Simulation summary

formula; symmetry; case; theory; remark; result
tetragonal Al5GaAs6; No. 115; -; PBEsol; -; calculated E_g^dir 1.322 eV
cubic TaHf3O; No. 221; +4.5% uniaxial strain along [110], other dimensions held; HSE06; without LO-TO splitting; top zone-centre optical mode 463 1/cm
Pd5PtCu2; I4/mmm; -; EAM (force field); -; "polycrystalline shear wave velocity 2.130 km s⁻¹; Θ_D (elastic) 296.2 K"
tetragonal CoMo2Nb3; No. 123; -; PET-OMat-S (machine-learned potential); -; bulk modulus B_0 200 GPa
trigonal Pd4Se3S5; No. 156; -; optB88-vdW; -; N(E) within ~0.4 eV of E_F 0.373 states/eV per atom
rhombohedral magnesium selenide (MgSe); No. 160; -1.6% uniaxial strain along [1-100]; PET-MAD-S 1.6+D3(BJ) (machine-learned potential); without LO-TO splitting; top zone-centre optical mode 326 1/cm
rhombohedral SnCu2Ca; No. 166; on the lattice of CaPd2Sn; PBEsol; without LO-TO splitting; top zone-centre optical mode 219 1/cm
tetragonal CuPt2W; No. 123; -; PET-OMAD-S (machine-learned potential); -; volume 14 Å3/atom